Simulation summary

TASK on r2SCAN geometries predicts that tungsten-doped β-Ga2O3 (C2/m) at a doping level of 9.5×10²⁰ cm⁻³ (2.5% of the gallium sites) (ordered array of neutral impurities, 6 nearest-neighbor O, pure host's r2SCAN lattice, spin-orbit coupling neglected) (remark: not checked against measurements) has a computed mean energy of the lowest majority-spin impurity band in the gap (above the valence band edge) of 3.33 eV, a computed bottom of the lowest majority-spin impurity band in the gap (above the valence band edge) of 3.32 eV, a computed top of the lowest majority-spin impurity band in the gap (above the valence band edge) of 3.33 eV, an electron occupancy of the lowest spin-up (majority) impurity band in the gap of 100 %, a share on W of the lowest majority-spin impurity band in the gap of 81 % and a share on W's neighbors of the lowest majority-spin impurity band in the gap of 10 %.